Calculated properties

crystal & case & method & remark & isotropic hyperfine constant A_iso of ¹¹⁵In [MHz] & ¹¹⁵In hyperfine coupling tensor principal component (smallest in magnitude) [MHz] & principal value of A(¹¹⁵In) with the second-largest magnitude [MHz] & largest-magnitude principal value of the ¹¹⁵In hyperfine tensor [MHz] \\
\hline
InGaZnO₄ (amorphous, low density, 5.24 g/cm³) & In atom (neighbours O at 2.05, 2.08, 2.11, 2.24 and 2.26 Å; nearest metal In at 2.99 Å; 4.43 Å from the defect) at an O vacancy holding one H (charge 0; as H on metal; the missing O was bonded to 2 In and 2 Zn; nearest metals In at 1.8 Å, In at 2.2 Å, Zn at 2.3 Å, Zn at 2.5 Å and Ga at 4.0 Å) & LAK on r2SCAN geometries & not checked against measurements; a learned potential made the glass; the isotropic part lacks core polarization; this form is never the stable one in HSE06 & 57.2 & 54.8 & 55.3 & 61.7 \\